Computed values

r²SCAN+rVV10 run on amorphous HfO2 with 6.7 OH per nm², reaction C6H5S* + H* → PhSH at a full inhibitor layer of benzenethiol (bound by PhSH + OH* → C6H5S* + H2O; 4.2 per nm²), 1.19 nm² cell (remark: one patch of a glass that a learned potential made) finished: d_TS(H–S) of the bond formed in the reaction = 1.55 Å, d_TS(O–H) of the bond cleaved in the reaction = 1.36 Å, d_TS(S–Hf) of the bond cleaved in the reaction = 2.72 Å, lower bound on the imaginary frequency along the reaction coordinate at the transition state = 835 1/cm, ZPE correction to E_a = -0.15 eV
transition-state theory on rev-vdW-DF2//r²SCAN+rVV10 run on clean (110) surface of molybdenum, reaction PhNMe2 → C8H10N* + H* (by C-H scission; PhNMe2 = N,N-dimethylaniline), 1.12 nm² cell, gas at 10 Pa (remark: this method missed its lab check on sticking probabilities) finished: log10 of the net rate per site in s⁻¹ at 150 °C, for this reaction in the absence of competing ones = 4.2, log10 of the net rate per site in s⁻¹ at 250 °C, for this reaction in the absence of competing ones = 4.3, log10 of the net rate per site in s⁻¹ at 350 °C, for this reaction in the absence of competing ones = 4.3, log10 of the net rate per site in s⁻¹ at 450 °C, for this reaction in the absence of competing ones = 4.3
transition-state theory on rev-vdW-DF2//r²SCAN+rVV10 run on amorphous SiO2 with 4.1×10¹⁴ OH/cm², reaction [C5H8O2]H* + RuO4 → [C5H8O2]ORuO2(OH)* at a full inhibitor layer of pivalic acid (bound by tBuCOOH + OH* → C5H9O2* + H2O; 2.8 per nm²), 1.45 nm² cell, gas at 10 Pa (remark: not checked against measurements; one patch of a glass that a learned potential made; the slab has a lower form; with estimated vibrations) finished: log10 of the net rate per site in s⁻¹ at 150 °C, for this reaction in the absence of competing ones = -9.7, log10 of the net rate per site in s⁻¹ at 250 °C, for this reaction in the absence of competing ones = -7.7, log10 of the net rate per site in s⁻¹ at 350 °C, for this reaction in the absence of competing ones = -6.4
r²SCAN+rVV10 run on cation-codoped polar orthorhombic Hf0.5Zr0.5O2 containing Y (12.5% of cation sites) and Nb (12.5% of cation sites), stress-free, one quasi-random Hf12Zr12Y4Nb4O64 cell, uniform polarization reversal through the tetragonal structure (remark: this method missed its lab check; real films switch at far lower fields) finished: forward intrinsic coercive field (maximum-slope estimate from the switching path) = 8.4 MV/cm, ideal coercive field from the steepest point of the switching energy profile, backward = 10.0 MV/cm
binary-encounter-Bethe (BEB) theory on Hartree-Fock orbitals with an ωB97M-V threshold run on gaseous MgMe, name: methylmagnesium (remark: not checked against measurements) finished: total ionization cross section at an incident electron energy of 8 eV = 0.534 Å², total ionization cross section at an incident electron energy of 10 eV = 1.26 Å², total ionization cross section at an incident electron energy of 12 eV = 2.05 Å², total ionization cross section at an incident electron energy of 15 eV = 3.15 Å², total ionization cross section at an incident electron energy of 20 eV = 4.77 Å², total ionization cross section at an incident electron energy of 30 eV = 6.40 Å²
r²SCAN+rVV10 run on W(110) with adsorbed BH3 and no other surface species or termination layer, coverage 0.88 per nm², intact finished: slab deformation energy = 0.11 eV, adsorbate contribution to the deformation energy = 1.07 eV, interaction energy of the strained adsorbate and surface in the distortion/interaction analysis = -4.62 eV, E_c^nl contribution to E_ads = -0.21 eV, adsorption-induced change in zero-point energy = 0.06 eV, harmonic wavenumber of the highest-frequency adsorbate mode = 2080 1/cm
r²SCAN+rVV10 run on Cl2 adsorbed on Ru(0001), with a quarter layer of O in hcp hollows (2×2), coverage 0.99 per nm², intact (remark: a lower site may have been missed; at best metastable, as a reacted form is lower in r2SCAN+rVV10) finished: slab deformation energy = 0.00 eV, adsorbate contribution to the deformation energy = 0.00 eV, interaction energy of the strained adsorbate and surface in the distortion/interaction analysis = -0.26 eV, E_c^nl contribution to E_ads = -0.13 eV, adsorption-induced change in zero-point energy = 0.01 eV, harmonic wavenumber of the highest-frequency adsorbate mode = 509 1/cm
scalar-relativistic MP2 run on an isolated pair of neutral V and Mn atoms, lowest electronic state found, relative to the separate atoms (remark: not checked against measurements) finished: potential energy of interaction with the atoms 0.6 Å apart = 525.8 eV, potential energy of interaction with the atoms 0.7 Å apart = 273.0 eV, potential energy of interaction with the atoms 0.8 Å apart = 147.2 eV, potential energy of interaction with the atoms 0.9 Å apart = 80.13 eV
PBE0-D3(BJ) run on gaseous SiH3Br finished: coordination bond length Si-H, central atom to ligand = 1.480 Å, coordination bond length Si-Br, central atom to ligand = 2.217 Å, IAO atomic charge at the Si center = 0.62 e, net atomic charge of the central silicon atom by Bader partitioning = 2.69 e
DFT-PBEsol run on one Al atom adsorbed on Si(111) with each topmost Si atom capped by a single Cl (remark: the same calculation in r2SCAN+rVV10 missed its lab check on metal adatoms) finished: E_b of the adatom relative to the free atom (negative = bound) = -1.981 eV
HSE06 (partly with r²SCAN force constants) + T-matrix run on zinc-blende indium(III) arsenide, point defect Ga_In, neutral (remark: not checked against measurements) finished: frequency of resonant phonon scattering = 2.5 THz
DFT-r2SCAN run on ZrO2 (polar orthorhombic Pca2₁) doped with Sr on 3.12% of the cation sublattice and charge-balanced by vacancies on 1.56% of O sites, (001) film at -3% biaxial strain, one quasi-random Zr31SrO63 cell, uniform polarization reversal with oxygen crossing the cation planes, through Pbcm (remark: the same calculation in r2SCAN+rVV10 missed its lab check; real films switch at far lower fields) finished: forward intrinsic coercive field (maximum-slope estimate from the switching path) = 15.3 MV/cm, ideal coercive field from the steepest point of the switching energy profile, backward = 17.5 MV/cm